crystal  space group  method  net magnetization [μB/atom]
SrRu2As2  I4/mmm  DFT (r2SCAN)  0.0
sodium cuprate(III)  Fd-3m, cubic  hybrid DFT (HSE06)  0.5
LuMgTiH7  R-3m  r2SCAN+rVV10  0.0
Mo3Co  Pm-3n, cubic  DFT (r2SCAN)  0.6
Ga2GeTe4  Cm  r2SCAN+rVV10  0.0
Mg2RhH5  P4/nmm, tetragonal  DFT (r2SCAN)  0.0
BaCa4Te5  I4/mmm, tetragonal  r2SCAN+rVV10  0.0
YBiIrSe5  C2/m, monoclinic  r2SCAN+rVV10  0.0
BiTi2O5  P-1, triclinic  r2SCAN+U+rVV10  0.0
MnCoB4  Pmn2_1, orthorhombic  DFT (r2SCAN)  0.0
Li2Zn3P2H2  R-3m  DFT (r2SCAN)  0.0
LaAl2PBr6  Ccce, orthorhombic  r2SCAN+rVV10  0.0